{"compound": "BaRhSn", "space_group": "P2_1/c", "method": "LDA", "TD-DFT reflectivity R at λ = 58.4 nm [%]": 7, "TD-DFT reflectivity R at λ = 30.4 nm [%]": 0.44, "TDDFT absorption depth at 58.4 nm [nm]": 9.0, "TDDFT absorption depth at 30.4 nm [nm]": 25.7}
{"compound": "Y2FeC2", "space_group": "Pnma", "method": "r²SCAN", "TD-DFT reflectivity R at λ = 58.4 nm [%]": 1.92, "TD-DFT reflectivity R at λ = 30.4 nm [%]": 3.11, "TDDFT absorption depth at 58.4 nm [nm]": 20.6, "TDDFT absorption depth at 30.4 nm [nm]": 15.3}
{"compound": "ordered In0.75Al1.25O3", "space_group": "Ia-3d", "method": "LDA", "TD-DFT reflectivity R at λ = 58.4 nm [%]": 13.8, "TD-DFT reflectivity R at λ = 30.4 nm [%]": 0.94, "TDDFT absorption depth at 58.4 nm [nm]": 7.9, "TDDFT absorption depth at 30.4 nm [nm]": 14.6}
{"compound": "V6AlSn", "space_group": "Pm-3", "method": "LDA", "TD-DFT reflectivity R at λ = 58.4 nm [%]": 7.1, "TD-DFT reflectivity R at λ = 30.4 nm [%]": 0.69, "TDDFT absorption depth at 58.4 nm [nm]": 24.5, "TDDFT absorption depth at 30.4 nm [nm]": 18.3}
{"compound": "Mn3Al2Ge", "space_group": "C2/m", "method": "r²SCAN", "TD-DFT reflectivity R at λ = 58.4 nm [%]": 8.1, "TD-DFT reflectivity R at λ = 30.4 nm [%]": 0.20, "TDDFT absorption depth at 58.4 nm [nm]": 19.7, "TDDFT absorption depth at 30.4 nm [nm]": 38.5}
{"compound": "Hf4CN3", "space_group": "R-3m", "method": "LDA", "TD-DFT reflectivity R at λ = 58.4 nm [%]": 22.1, "TD-DFT reflectivity R at λ = 30.4 nm [%]": 3.5, "TDDFT absorption depth at 58.4 nm [nm]": 7.4, "TDDFT absorption depth at 30.4 nm [nm]": 6.4}
{"compound": "LiBa2RuO6", "space_group": "Fm-3m", "method": "LDA", "TD-DFT reflectivity R at λ = 58.4 nm [%]": 20.1, "TD-DFT reflectivity R at λ = 30.4 nm [%]": 1.34, "TDDFT absorption depth at 58.4 nm [nm]": 4.3, "TDDFT absorption depth at 30.4 nm [nm]": 22.5}